Computed values

| Crystal | Space group | Theory | net magnetization [μ_B/atom] |
|---|---|---|---|
| ReRhSi3 | Pbcn | DFT-PBEsol | 0.00 |
| SrCaCoN2 | C2/m | DFT-r2SCAN | 0.00 |
| GaN5 | Cm | DFT-HSE06 | 0.00 |
| NaAgAl3Si | P4/nmm | DFT-r2SCAN | 0.00 |
| Hf3C2 | P-3m1 | r²SCAN+D4 | 0.00 |
| La2NiOs3 | R-3m | DFT-r2SCAN | 0.00 |
| In2WO4 | P-3m1 | DFT-r2SCAN | 0.00 |
| CaMgPtO4 | Pnma | DFT-r2SCAN | 0.00 |
| Mo6IrSi | Pm-3 | DFT-PBEsol | 0.00 |
| Sb2S5 | P21/c | r²SCAN+rVV10 | 0.00 |
| Ca5Mg4V6O24 | I4122 | r²SCAN+U | 0.00 |
| LiBa4Ge2ON5 | P-1 | DFT-r2SCAN | 0.00 |
| Sc7As3Se6 | P4/mmm | DFT-r2SCAN | 0.00 |
| Sr3Cu4O8 | Ibam | r²SCAN+U | 0.00 |
| BeWO(PO4)2 | P2/c | DFT-r2SCAN | 0.00 |
| TiMnCoGe | F-43m | DFT-r2SCAN | 0.00 |
| FeCoB | P4/mbm | DFT-r2SCAN | 1.24 |
| LiLuF4 | P21/c | DFT-r2SCAN | 0.00 |
| LiCu3Ti2O6 | C2/m | r²SCAN+U | 0.00 |
| Ga3SiCN3 | Pm | DFT-r2SCAN | 0.00 |
| Mg3Bi2Sb2 | R-3m | optB86b-vdW | 0.00 |
| Sb2Te3 | P63mc | r²SCAN+rVV10 | 0.00 |
| BaOs4B4 | P42/n | DFT-r2SCAN | 0.00 |
| KZn2Bi2 | I4/mmm | r²SCAN+rVV10 | 0.00 |